At the PBEsol level, C diffusion along the Σ3 (112)[1-10] symmetric tilt grain boundary in bcc Mo (remark: the same calculation in r2SCAN missed its lab check) shows an energy of the substitutional C above the most stable state of C there of 2.23 eV and an energy of the interstitial C above the most stable state of C there of 0.00 eV. According to RPBE, C diffusion along the bcc W Σ3[1-10](112) STGB (remark: the same calculation in r2SCAN missed its lab check) has an energy of the substitutional C above the most stable state of C there of 2.32 eV and an energy of the interstitial C above the most stable state of C there of 0.00 eV.